First-principles data

| Compound | Symmetry | System | Method | Remark | Defect formation energy [eV] |
|---|---|---|---|---|---|
| In4Ga3P7 | Cm, No. 8 | neutral Ga-site vacancy (site 2 of 3), 42-atom supercell, referenced to the pure elements | r2SCAN+D3(BJ) | doubtful: it includes the strain energy of another functional's geometry | 4.9 |
| Ga3AlP2As2 | Amm2 | neutral O interstitial, 32-atom cell, from the pure elements | DFT (LDA) | doubtful: it includes the strain energy of another functional's geometry | -2.6 |
| Ti2Pd2GaBi | I-42d, No. 122 | neutral Ti-on-Bi antisite defect, 24-atom supercell, referenced to the pure elements | DFT-PBEsol | - | 2.0 |
| Ba2Zn4InGe3 | P-4m2 | neutral Ge vacancy (4-fold site), 30-atom cell, from the pure elements | DFT-r2SCAN | - | 0.9 |
| Sc2Sn3Bi | I4_1/amd, No. 141 | neutral Bi-on-Sc antisite defect, 24-atom supercell, referenced to the pure elements | DFT-r2SCAN | - | 2.9 |
| Fr2NiF6 | Fm-3m, No. 225 | neutral H interstitial, 36-atom supercell, referenced to the pure elements | DFT-HSE06 | doubtful: it includes the strain energy of another functional's geometry | 2.3 |
| Y2AgSn | P4/mmm, No. 123 | neutral Sn-site vacancy, 32-atom supercell, referenced to the pure elements | DFT-r2SCAN | - | 2.3 |
| MnPd6Al | P4/mmm, No. 123 | neutral Pd-site vacancy (next to 4 Mn and 8 Pd), 32-atom supercell, referenced to the pure elements | DFT-PBEsol | - | 1.9 |
| Ta3W3Mo2 | Amm2, No. 38 | neutral Mo-site vacancy (next to 2 Mo, 4 Ta and 2 W), 32-atom supercell, referenced to the pure elements | DFT-r2SCAN | - | 4.2 |
| Zn5S2SeTe2 | Cm | neutral Te vacancy (site 2 of 2), 30-atom cell, from the pure elements | DFT-HSE06 | - | 3.0 |
| CsMgTlF4 | I4mm | neutral F vacancy (2-fold site), 35-atom cell, from the pure elements | MS2 | doubtful: it includes the strain energy of another functional's geometry | 5.3 |
| CuInSn2 | P4/mmm, No. 123 | neutral Sn-on-Cu antisite defect, 32-atom supercell, referenced to the pure elements | DFT-PBEsol | - | 0.8 |
| NaSr4B3N6 | Im-3m, No. 229 | neutral B interstitial, 28-atom supercell, referenced to the pure elements | SCAN+rVV10 | doubtful: it includes the strain energy of another functional's geometry | 3.5 |
| HfFe5 | F-43m | neutral Hf vacancy, 24-atom cell, Fe-rich | DFT-HSE06 | doubtful: it includes the strain energy of another functional's geometry | 4.5 |
| Cd5ZnSe5Te | P3, No. 143 | neutral Cd-site vacancy (site 1 of 3), 36-atom supercell, referenced to the pure elements | DFT-r2SCAN | - | 3.4 |
| Mg2ZrO4 | C2/m, No. 12 | neutral Mg-site vacancy, 42-atom supercell, referenced to the pure elements | DFT-HSE06 | - | 9.1 |
| WPt5 | R32 | neutral Pt vacancy (next to 9 Pt and 3 W), 24-atom cell, W-rich | DFT-PBEsol | - | 1.3 |
| CaY2SnN | P4/mmm, No. 123 | neutral Ca-on-Y antisite defect, 30-atom supercell, referenced to the pure elements | r2SCAN+D3(BJ) | - | 0.0 |
| Rb2KAs | P63/mmc | neutral As vacancy, 32-atom cell, from the pure elements | DFT-r2SCAN | - | 2.9 |
| Cu2Cr3SbS8 | R-3m, No. 166 | neutral Cu-site vacancy, 28-atom supercell, referenced to the pure elements | r2SCAN+rVV10 | doubtful: it includes the strain energy of another functional's geometry | 1.4 |
| ordered Sn0.2Ge0.8Se0.8Te0.2 | Cm, No. 8 | neutral Ge-site vacancy (site 4 of 4), 30-atom supercell, referenced to the pure elements | DFT-r2SCAN | doubtful: it includes the strain energy of another functional's geometry | -0.2 |
| Cd4ZnSTe4 | Cm | neutral Zn-on-Cd antisite (site 2 of 4), 30-atom cell, from the pure elements | DFT-r2SCAN | - | 0.0 |
| ZrTaSi | P4/nmm | neutral B interstitial, 24-atom cell, from the pure elements | r2SCAN+rVV10+SOC | - | 1.0 |
| Ba4Zn4N | I4/mmm | neutral Zn interstitial, 36-atom cell, from the pure elements | r2SCAN+D4+SOC | - | 0.5 |
| MgZn3Sn2O8 | Imm2 | neutral Zn vacancy (6-fold site), 28-atom cell, from the pure elements | r2SCAN+D3(BJ) | - | 6.0 |
| Sc4IrNi2 | R-3m, No. 166 | neutral H interstitial, 28-atom supercell, referenced to the pure elements | DFT-PBEsol | - | -0.7 |
| PbSnSSe | R3m | neutral Sn vacancy (next to 6 Se), 32-atom cell, from the pure elements | DFT-HSE06 | doubtful: it includes the strain energy of another functional's geometry | 0.8 |
| ordered Sc0.2In0.4Ga0.4N | R3m, No. 160 | neutral O interstitial, 30-atom supercell, referenced to the pure elements | DFT-PBEsol | - | 0.2 |
| Ir5Co3 | Cmmm, No. 65 | neutral Co-on-Ir antisite defect (site 1 of 3), supercell size: 32 atoms, chemical potential limit: Ir-rich | DFT-PBEsol | - | -0.2 |
| IrPd3Ni4Si8 | Cm, No. 8 | neutral Pd interstitial, 32-atom supercell, referenced to the pure elements | r2SCAN+rVV10 | doubtful: it includes the strain energy of another functional's geometry | 0.1 |
| Sc3ZnO | P6_3/m, No. 176 | neutral N interstitial, 30-atom supercell, referenced to the pure elements | MACE-MPA-0 (machine-learned potential) | - | -1.9 |
| TiNbWRu | Pmmm, No. 47 | neutral Nb-on-Ru antisite defect, 32-atom supercell, referenced to the pure elements | DFT (LDA) | doubtful: it includes the strain energy of another functional's geometry | 1.0 |